compound & system & method & WBI of the Fe-Cl bond & lowest Fe–H2O bond order (Wiberg) & largest Fe–water Wiberg bond order \\
\hline
[FeCl(H$_2$O)$_5$]⁺ in aqueous solution & OC-6 geometry, quintet & ωB97M-V/SMD//B3LYP-D4 with no outer waters & 0.35 & 0.13 & 0.15 \\